{"compound": "tetragonal intermetallic MgY₄Ga₃", "space_group": "P4/mmm", "system": "point defect Cd_Mg, site fraction 1/4", "method": "PBEsol", "mean density of states in a window of roughly ±0.4 eV centred on EF [states/eV per atom]": 0.556}
{"compound": "cubic intermetallic Mo₆PtGa", "space_group": "Pm3̄", "system": "neutral point defect V_Mo, 32-atom supercell", "method": "optB88-vdW", "mean density of states in a window of roughly ±0.4 eV centred on EF [states/eV per atom]": 0.798}